r2SCAN run on ilmenite AgSbO3 (R-3) finished: field gradient Vzz (Ag) = -0.15 ×10²¹ V/m², field gradient's asymmetry (Ag) = 0.00, field gradient Vzz (Sb) = 3.93 ×10²¹ V/m², field gradient's asymmetry (Sb) = 0.00, quadrupole coupling size (Sb) = 51.6 MHz, highest NQR line (Sb) = 15.5 MHz
r2SCAN+rVV10 run on Ag3CeCl8 (R-3m) finished: field gradient Vzz (Ag) = -2.00 ×10²¹ V/m², field gradient's asymmetry (Ag) = 0.79
r2SCAN run on Bi2Pd9Nb (P4/mmm) finished: field gradient Vzz (Nb) = 1.17 ×10²¹ V/m², field gradient's asymmetry (Nb) = 0.00, quadrupole coupling size (Nb) = 9.02 MHz, highest NQR line (Nb) = 1.50 MHz, field gradient Vzz (Bi) = -2.40 ×10²¹ V/m², field gradient's asymmetry (Bi) = 0.00
r2SCAN run on GaNi3Ca2As4 (P-4m2) finished: field gradient Vzz (Ca) = 0.73 ×10²¹ V/m², field gradient's asymmetry (Ca) = 0.63, quadrupole coupling size (Ca) = 0.722 MHz, highest NQR line (Ca) = 0.148 MHz, field gradient Vzz (Ga) = -2.57 ×10²¹ V/m², field gradient's asymmetry (Ga) = 0.00